tetragonal Ta$_4$Mg$_5$ (I4/mmm) was studied in PET-OMAD-S (machine-learned potential), where its Voigt–Reuss–Hill shear modulus equals 39.26 GPa, its Young's modulus E in the Hill approximation equals 99.52 GPa, its elastic constant C$_{11}$ equals 90.45 GPa, its elastic constant C$_{12}$ equals 55.58 GPa, its elastic constant C$_{13}$ equals 60.22 GPa and its elastic constant C$_{33}$ equals 115.0 GPa. RuIn2 (P4/mmm) was studied in r2SCAN, where its DOS near E$_F$ (about ±0.4 eV) equals 0.444 states/eV per atom. Within optPBE-vdW, a neutral Al vacancy (VAl) (site 1 of 2) in tetragonal Al$_4$ScN$_5$ (I-4m2) (50 atoms per supercell) is found to have a M$_{tot}$ per cell of 3 μ_B and a maximum site-projected spin moment of 0.490 μ_B. The (010) surface plane of orthorhombic Ga$_3$N$_2$P (Cmc2$_1$) (8.8 Å thin film) was studied in r2SCAN, where its surface energy per unit area equals 1.21 J/m². Within r2SCAN+rVV10, Cd substituting for Mn in L12 MnNi3 (Pm-3m) (1 in 8) is found to have a DOS near E$_F$ (about ±0.4 eV) of 0.697 states/eV per atom, a spin polarization P close to the Fermi level of -28.73 %, a M$_{tot}$ per cell of 39.6 μ_B and a maximum site-projected spin moment of 3.602 μ_B. Within PBEsol, the (10-10) surface of MgSc2SnO6 (P-3m1) (5.8 Å film) is found to have an electron affinity χ of 4.13 eV. Within r2SCAN, the (010) surface plane of monoclinic Zr$_2$S$_3$ (C2/m) (5.4 Å thin film) is found to have a surface energy per unit area of 0.68 J/m². An Al atom occupying a Zn lattice site (AlZn) (site 3 of 3) in trigonal Zn$_3$Hg$_4$CdS$_8$ (P3m1) (site fraction 1/9) was studied in r2SCAN, where its substitution energy E$_{sub}$ equals 0.11 eV.